When the lithium–lithium complex (Li_Ga–Li_Ga) in beta-gallium oxide (C2/m) (ground-state structure at each charge state q) is calculated with HSE06 (remark: the supercell may bias an open shell's anisotropy; not checked against measurements), the CTL (0/-1) referenced to the valence band edge, cell volume changed hydrostatically by -1.5% is 2.050 eV, the CTL (0/-1) referenced to the valence band edge, cell volume changed hydrostatically by +1.5% is 2.083 eV, the ε(0/-1) − E_VBM at -2% biaxial (001) strain is 1.941 eV, the ε(0/-1) − E_VBM at +2% biaxial (001) strain is 2.083 eV, the defect level E(0/-1) − Ev, uniaxially stressed along [100] to -1% strain is 2.017 eV and the defect level E(0/-1) − Ev, uniaxially stressed along [100] to +1% strain is 2.112 eV.
We ran HSE06 on an interstitial nitrogen atom (N_i) in IGZO (InGaZnO4) (P2/m) (cation-ordered structure, lowest-energy configuration for each charge state) (remark: the supercell may bias an open shell's anisotropy; not checked against measurements) and found that its CTL (+2/0) referenced to the valence band edge, cell volume changed hydrostatically by -1.5% is 1.870 eV, its CTL (+2/0) referenced to the valence band edge, cell volume changed hydrostatically by +1.5% is 1.959 eV, its ε(+2/0) − E_VBM at -2% biaxial (001) strain is 1.999 eV, its ε(+2/0) − E_VBM at +2% biaxial (001) strain is 1.872 eV, its defect level E(+2/0) − Ev, uniaxially stressed along [100] to -1% strain is 1.890 eV and its defect level E(+2/0) − Ev, uniaxially stressed along [100] to +1% strain is 1.940 eV.